## VPd₂(100) surface (Immm), 9.4 Å thick film
DFT-HSE06 results
work function: 4.23 eV

## Mg₄YAg(001) surface (Pmma), 22.9 Å thick film
DFT (LDA) results
work function: 2.91 eV

## TiNiCuAl(110) surface (F4̄3m), 10.4 Å thick film
DFT-HSE06 results
work function: 4.27 eV

## Zr4NbPd3, (110) film, about 7 Å thick, with Pt for the outermost Pd
DFT-r2SCAN results
work function: 4.03 eV